Computed values

HfOS(001) (No. 198), slab thickness = 5.6 Å
functional: HSE06@PBE
computed band-gap energy: 3.76 eV

In$_3$GaTeSe$_3$ (No. 8)
functional: PBE+D3
remark: doubtful: the gap is so narrow that the bands may be inverted
electron effective mass: 0.07 m_0

InGa$_3$As$_2$Sb$_2$ (No. 42)
functional: r2SCAN
G$_{VRH}$: 34.59 GPa
E$_{Hill}$: 86.38 GPa
ω$_{max}$(Γ) of the simulation cell: 240.5 1/cm
In$_2$AsSb–Ga$_2$AsSb mixing energy (P$\bar{4}$m2 endmembers as reference): 10.56 meV per atom
Poisson's ratio (Voigt–Reuss–Hill average): 0.248
estimated Vickers hardness (empirical correlation): 5.223 GPa

IrPdGe (P4/nmm)
functional: r2SCAN
a: 3.888 angstrom
lattice parameter c: 6.262 angstrom

Au (Fm-3m), (110) surface, 7.2 Å film
functional: PBEsol+D3(BJ)
N(E) within ~0.2 eV of E$_F$: 0.271 states/eV per atom

TiMo$_3$N$_2$ (No. 44), Mo-site In (site 3 of 3), 16.7% In doping
functional: WC
N(E) within ~0.4 eV of E$_F$: 0.579 states/eV per atom

hexagonal close-packed Pt(11$\bar{2}$0), slab thickness = 5.5 Å
functional: PBE
vacuum work function: 5.60 eV
experiment: Pt (fcc, Fm-3m): work function 5.65 eV (polycrystal)

HfSn$_2$S$_6$, nanosheet
functional: PBEsol
electron effective mass: 0.34 m_0

infinite-layer CaCuO$_2$, neutral Ca vacancy, supercell size: 32 atoms, reference: pure elements
functional: SevenNet-0 (machine-learned potential)
formation energy: 6.66 eV

Mg$_3$ZnCd$_4$S$_8$ (No. 6)
functional: HSE06
remark: doubtful: it includes the strain energy of another functional's geometry
Mg$_3$Zn$_5$S$_8$–Mg$_3$Cd$_5$S$_8$ mixing energy (Pm endmembers as reference): 7.241 meV per atom

Ta$_2$VC$_3$(010) (No. 71), slab thickness = 4.4 Å
functional: PBE
vacuum work function: 3.64 eV

antifluorite Li$_2$Te(111), slab thickness = 11.2 Å
functional: PBEsol
computed E$_g$ (direct): 3.078 eV